First-principles data

| crystal | case | functional | remark | electronic energy of INT1 (adduct) relative to the isolated reactants [kJ/mol] | electronic energy of the post-cleavage intermediate Int2 (new ligand on the central atom) relative to the separated-reactant asymptote [kJ/mol] | third-step (H transfer) transition-state electronic energy relative to the reactants at infinite separation [kJ/mol] |
|---|---|---|---|---|---|---|
| Si–Si bond-breaking reaction between HF2⁻ and SiH2(OH)-Si(SiH3)2GeH3, a cluster model for SiGe, in water | 3 further explicit waters, etchant at 1 mol/L, associative path | ωB97M-V/SMD//B3LYP-D4 | this method missed its lab check | -37.1 | -47.5 | -17.3 |